Computed values

When the initial uptake of bis(ethylcyclopentadienyl)ruthenium after the inhibitor ethanol (100 Pa; a layer with a one-molecule gap in each cell wherever it stays) on natively oxidized Cu (modeled by Cu₂O(100), 5.6 μ-OH/nm²) vs SiOCH (modeled by methylated a-SiO₂, 2.8 Si-CH₃/nm², 1.4 OH/nm²) (precursor supplied at 10 Pa) is calculated with transition-state theory on rev-vdW-DF2//r2SCAN+rVV10 (no better than guessing on published processes) (remark: this method missed its lab check on sticking probabilities; first steps on ideal surfaces, not a film's selectivity; one patch of a glass that a learned potential made; the slab may have a lower form; this approach missed its lab check on selectivity; uptake on SiOCH is rough; uptake on oxidised Cu is rough), the orders of magnitude in uptake-rate ratio, oxidized Cu over SiOCH, at 250 °C is 1.0 and the orders of magnitude in uptake-rate ratio, oxidized Cu over SiOCH, at 350 °C is 0.3.